DFT results

## the reaction CH2C(CH)CH2* → CH2C(C)CH2* + H* on N-terminated ε-TaN(10-11)
r²SCAN+rVV10//rev-vdW-DF2 results
remark: the same calculation in rev-vdW-DF2 missed its lab check
activation barrier from the adsorbed reactant: 0.91 eV

## monoclinic ZrO2, N–vacancy defect pair (NO–VO), ground-state configuration in each charge state
DD-r²SCAN results
remark: the supercell may bias an open shell's anisotropy; not checked against measurements
slope of the formation energy with tensile biaxial strain in the (001) plane (charge 0): 5 meV/%
slope of the formation energy with tensile strain under uniaxial stress along [100] (charge 0): -16 meV/%

## amorphous InGaZnO4, O atom (bonded to 2 In and 2 Zn; 3.67 Å from the defect) at interstitial H (charge -1; as H on metal; nearest metals Zn at 1.7 Å, In at 1.8 Å, Zn at 2.8 Å, In at 2.8 Å and Ga at 2.9 Å)
DFT (r2SCAN) results
remark: not checked against measurements; a learned potential made the glass; usually not the lowest form at this charge; without the cell's charged background, about 0.2 eV higher per unit of positive charge; with the core hole its sign may differ
initial-state O 1s binding-energy shift (relative to its element's mean in the defect-free film): -0.27 eV
initial-state O 1s binding-energy shift (relative to the same atom without the defect): -0.03 eV

## H/Si(111) (1 ML, one H on each top Si), Xe atom (no bond to the surface) of reacted XeF2 (split into Xe (with no bond to the surface), F (on Si) and HF (with H from the slab, with no bond to the surface)), 0.87 nm⁻² coverage
r²SCAN+rVV10 results
remark: other products may be lower
height above the adsorbate-free surface's top heavy atom: 4.2 Å

## α-AlF3, interstitial Na atom (Na_{i})
DFT (r2SCAN) results
remark: a lower state may be missing
unpaired electrons (charge +1): 0.0
unpaired electrons (charge 0): 1

## wurtzite ZnO (space group P63mc), As on the Zn site (AsZn), charge +2, spin 1/2, about C3v symmetry, nucleus: O with 4 Zn at 1.96 to 2.03 Å, 3.1 Å from the atom with the most spin
hybrid DFT (HSE06) results
remark: this charge is never the stable one
isotropic ¹⁷O hyperfine coupling a: -12.2 MHz
axial ¹⁷O hyperfine coupling b (A∥ = a + 2b): -2.18 MHz
quadrupole coupling eQVzz/h of ¹⁷O: 0.41 MHz
field-gradient asymmetry η: 0.00
net spin on the atom (in its Voronoi cell): 0.016 electrons
net s spin on the atom (in its PAW sphere): 0.001 electrons

## the reaction Ru(EtCp)(dmpd)* → Ru(EtCp)* + dmpd* on Ru(0001) precovered with 7.5 O per nm², 1.59 nm² cell, dmpd: 2,4-dimethylpentadienyl
harmonic transition-state theory on r²SCAN+rVV10//rev-vdW-DF2 results
remark: the same calculation in rev-vdW-DF2 missed its lab check on clean surfaces' barriers; the path may rise further; only an estimate, as no saddle converged; may be too fast, as any rise to the separated fragments isn't counted
log10 of the forward rate constant in s⁻¹ (200 °C): -11.0
log10 of the forward rate constant in s⁻¹ (300 °C): -6.6
log10 of the forward rate constant in s⁻¹ (400 °C): -3.4
log10 of the reaction probability per collision from the gas (300 °C, if the layer doesn't block it): -9.7

## amorphous Si3N4 surface with 4.3 NH2 nm⁻² and 4.3 NH nm⁻², reaction N-H* + Ru(EtCp)2 → N-Ru(EtCp)* + EtCpH (Ru(EtCp)2 = bis(ethylcyclopentadienyl)ruthenium) at a full inhibitor layer of acetic acid (bound by AcOH + NH2* → C2H3O2* + NH3; 4.3 per nm²), 10 Pa gas pressure, 1.16 nm² cell
transition-state theory on ωB97M-V//r²SCAN+rVV10 results
remark: not checked against measurements; its edge-sharing tetrahedra may be unusually reactive; one patch of a glass that a learned potential made; the slab has a lower form; with estimated vibrations
Arrhenius activation energy of desorption of the gaseous product (250 °C): 0.67 eV
log10 of the rate constant of desorption of the gaseous product in s⁻¹ (250 °C): 12.0

## gaseous In(allyl)Me2⁺, doublet, cation of: (allyl)dimethylindium
ωB97X-D3(BJ) results
zero-point energy: 3.830 eV

## an extra Zn atom in amorphous Ta2O5, Fermi level at mid-gap
DFT (r2SCAN) results
remark: not checked against measurements; a learned potential made the glass
most stable charge state: 2 e

## a C dangling bond (backed by three Si, a C adatom over a second-layer C) near the interface of SiO2 on the polar faces of 4H-SiC (model 2), 0.4 Å into the amorphous SiO2 from interface 1, the Si face, (0001), of 4H-SiC against SiO2
DFT (r2SCAN) results
remark: one site in one model; the same calculation in HSE06 missed its lab check
effective correlation energy U (charge 0): 0.89 eV

## rutile polymorph of TiO2, monodomain P1 film, (101) orientation, epitaxially clamped to WO2, axes of the rutile aristotype, constant-strain response at 0 K
r²SCAN+rVV10 with PBEsol's Born charges and ε∞ results
remark: this method missed its lab check; undoped rutile TiO2 comes out much too soft
lowest principal static permittivity: 68.1
middle principal static permittivity: 91.9
highest principal static permittivity: 163

## TlS (space group R-3m), r2SCAN-relaxed structure
r²SCAN + spin-orbit coupling results
remark: without dispersion, so weakly bound layers or chains may lie too far apart; its Fermi surface is small, so slight doping could change this greatly; it has a gap, or nearly one, in some functional, so may be no metal
product ρλ of resistivity and mean free path (constant mean free path, along a): 502 ×10⁻¹⁶ Ω m²
product ρλ of resistivity and mean free path (constant mean free path, along c): 144 ×10⁻¹⁶ Ω m²
product ρλ of resistivity and mean free path (constant mean free path, from the conductivity's mean over directions): 274 ×10⁻¹⁶ Ω m²

## bilayer of PtSSe (S-Pt-Se from the bottom) on H-MoTe2 in AbA CaB stacking, site letters run upward, cations lowercase and anions uppercase, layers constrained to equal in-plane lattice constants
optB86b-vdW results
remark: not checked against measurements
valence band maximum relative to the vacuum above: -4.744 eV
conduction band minimum relative to the vacuum above: -4.310 eV

## Si-C bond breaking by OH⁻ in the water-solvated Si(OSiH3)(OH)2-CH3 cluster model of a low-permittivity organosilicate, 3 added explicit waters, c(etchant) = 1 mol/L, along the associative path
ωB97M-V/SMD//B3LYP-D4 results
remark: this method missed its lab check; the change with temperature is unreliable; B3LYP-D4 and ωB97M-V disagree, so the saddle may be misplaced
Gibbs energy barrier at 80 °C (largest rise from the reactants or any minimum reached first): 129.8 kJ/mol
log10 of the Eyring rate per bond in s⁻¹ (80 °C, 1 mol/L of etchant): -6.3

## gaseous Al(iBu)Cl2, name: dichloro(isobutyl)aluminium
PBE0-D3(BJ)//ωB97X-D3(BJ) results
vertical ionization energy: 9.97 eV
adiabatic ionization energy: 9.07 eV

## perovskite-type SrTiO3 co-doped on the Ti sublattice with 1 Ga and 1 Nb per 8 formula units, 0 K clamped monodomain response, lowest-energy atomic arrangement found, zero-stress geometry in P1, axes apc ≤ bpc ≤ cpc
DFT (PBEsol) results
remark: the same calculation in r2SCAN+rVV10 missed its lab check; seems to include a switch that may be irreversible; the cell is polar, so this may be a frozen ferroelectric's response; omits the quantum motion that keeps real SrTiO3 non-polar
permittivity between fields of ±1 MV/cm (along c): 196
polarization induced by 1 MV/cm (along c, in the stiffer sense): 10.78 μC/cm²
energy density stored at 1 MV/cm (along c, in the stiffer sense): 4.23 J/cm³
polarization induced by 1 MV/cm (along c, in the softer sense): 23.71 μC/cm²
energy density stored at 1 MV/cm (along c, in the softer sense): 4.94 J/cm³

## a-Al2O3 slab with 7.2 surface OH per nm², reaction O-H* + MoCl5 → O-MoCl4* + HCl at a full inhibitor layer of bis(dimethylamino)dimethylsilane (bound by SiMe2(NMe2)2 + H* → SiC4H12N* + C2H7N; 1.8 per nm²), 10 Pa gas pressure, 1.11 nm² cell
transition-state theory on r²SCAN+rVV10 results
remark: not checked against measurements; from a constrained structure, not a true saddle; one patch of a glass that a learned potential made; the slab has a lower form; the top may be a constrained point on the way into the layer; with estimated vibrations
log10 of the net rate per site in s⁻¹, ignoring competing reactions (250 °C): 2.4
log10 of the net rate per site in s⁻¹, ignoring competing reactions (400 °C): 1.7
log10 of the net rate per site in s⁻¹, ignoring competing reactions (550 °C): 1.3

## the aqueous cleavage of the Ga-N bond of [Ga(OH)3-NH2]⁻ (a cluster model of GaN in an alkali) by H2O2 (keeping its O-O bond), 3 further explicit waters, etchant at 1 mol/L, a path on which the metal first binds the new group
ωB97M-V/SMD//B3LYP-D4 results
remark: this method missed its lab check; includes the metal's uptake of water; the metal may hold too few waters
electronic energy of the reactant complex relative to the separated reactants: -104.1 kJ/mol
electronic energy of the first transition state relative to the separated reactants (Ga-O forms): -73.7 kJ/mol
electronic energy of the intermediate relative to the separated reactants (with the bond whole and a new group other than water on the metal): -112.9 kJ/mol
electronic energy of the second transition state relative to the separated reactants (Ga-N breaks): -85.3 kJ/mol
electronic energy of the product complex relative to the separated reactants: -103.0 kJ/mol

## gas-phase reaction InCl3(py) → InCl3 + pyridine, py: pyridine
PBE0-D3(BJ) results
remark: this method missed its lab check
bond dissociation enthalpy at 298 K: 133.3 kJ/mol
reaction entropy at 298 K and 1 bar: 152 J/(mol K)

## polar Pca2₁ phase of ZrO2 with 6.25 cat.% In and 6.25 cat.% Ta, stress-free, Zr28In2Ta2O64 SQS supercell, one configuration
r²SCAN+rVV10 results
remark: not checked against measurements
Hill bulk modulus: 205 GPa
Hill shear modulus: 106 GPa

## bare Mo(110) surface, MoO2Cl2 adsorbed on a full inhibitor layer of butanoic acid (bound by nPrCOOH → C4H7O* + O* + ½ H2; 3.9 per nm²), 1.54 nm² supercell
transition-state theory on r²SCAN+rVV10 results
remark: not checked against measurements; it binds more strongly between the inhibitors; the inhibitors move aside, over an unknown barrier; with estimated vibrations
Arrhenius activation energy of molecular desorption (400 °C): 1.31 eV
log10 of the prefactor of molecular desorption in s⁻¹ (400 °C): 18.2
log10 of the rate constant of molecular desorption in s⁻¹ (250 °C): 5.5
log10 of the rate constant of molecular desorption in s⁻¹ (400 °C): 8.4
log10 of the rate constant of molecular desorption in s⁻¹ (550 °C): 10.1

## wurtzite-structure AlN containing 2.08 at.% lithium and 4.17 at.% silicon relative to total cations, zero external stress, random alloy modelled by one Al45Si2LiN48 SQS, no domain walls
r²SCAN+rVV10 results
remark: this method missed its lab check
piezoelectric constant d33: 5.3 pm/V
piezoelectric constant d31: -2.1 pm/V
piezoelectric constant d15: -2.6 pm/V
piezoelectric constant d33,f of a clamped film (along c): 4.06 pm/V

## gas-phase reaction MgEt2 → MgHEt + C2H4
CCSD(T)//PBE0-D3(BJ) results
remark: not checked against measurements
reaction enthalpy at 298 K: 93.0 kJ/mol